Within DD-PBE0, Bi2InS4I (C2/m) is found to have a computed largest energy gap near the Fermi level of 2.042 eV and a computed energy gap between occupied and unoccupied states of 2.042 eV. A neutral Se-on-Hg antisite (site 2 of 3) in Cd3Hg3SeTe5 (Pmm2) (24-atom cell) was studied in TPSSh, where its computed largest energy gap near the Fermi level equals 0.960 eV and its computed energy gap between occupied and unoccupied states equals 0.960 eV. NaPS₃ (P2₁/m) was studied in PBE0, where its computed largest energy gap near the Fermi level equals 3.961 eV and its computed energy gap between occupied and unoccupied states equals 3.961 eV. Within HISS, Sb at the Ti position (site 2 of 3) in HfO₈Ti₃ (Cm) (1 out of 9) is found to have a computed largest energy gap near the Fermi level of 4.389 eV, a computed energy gap between occupied and unoccupied states of 0.028 eV, a M_tot per cell of 1 μ_B and a maximum spin magnetic moment on a single atom of 0.169 μ_B. OPScSr (Pmc2₁) was studied in GGA-PBEsol, where its computed largest energy gap near the Fermi level equals 1.274 eV and its computed energy gap between occupied and unoccupied states equals 1.274 eV. Within WC, Sr2Sn3O8 (C2/m) is found to have a computed largest energy gap near the Fermi level of 2.368 eV and a computed energy gap between occupied and unoccupied states of 2.368 eV. Within mBEEF, Pt at the Ni position in InLiNiZr (F-43m) (1 out of 8) is found to have a computed largest energy gap near the Fermi level of 0.577 eV and a computed energy gap between occupied and unoccupied states of 0.577 eV. A neutral Ni vacancy defect in HMnNiO₃ (Cmc2₁) (calculated in a cell of 24 atoms) was studied in r2SCAN0 (remark: doubtful), where its computed largest energy gap near the Fermi level equals 1.493 eV. Within PBE0-1/3, Cd₉Se₈Sn (Cm) (intermediate defect pair) is found to have a computed largest energy gap near the Fermi level of 1.692 eV and a computed energy gap between occupied and unoccupied states of 1.692 eV. The neutral Mg self-interstitial in Ca₃MgO₄ (Pmmm) (calculated in a cell of 32 atoms) was studied in PBE0, where its computed largest energy gap near the Fermi level equals 3.791 eV and its computed energy gap between occupied and unoccupied states equals 1.768 eV. Within HSE, a neutral Se vacancy defect (next to 1 Cd and 3 Zn) in CdHgSe₈Zn₆ (P-42m) (calculated in a cell of 32 atoms) is found to have a computed largest energy gap near the Fermi level of 1.781 eV and a computed energy gap between occupied and unoccupied states of 1.781 eV. Co at the vanadium position in scheelite-type yttrium vanadate (1 out of 4) was studied in HSE, where its computed largest energy gap near the Fermi level equals 1.798 eV, its computed energy gap between occupied and unoccupied states equals 1.798 eV, its M_tot per cell equals 4 μ_B and its maximum spin magnetic moment on a single atom equals 2.572 μ_B. In experiments on undoped YVO4 (I41/amd), the optical gap is 4.0 eV (absorption edge, approximate).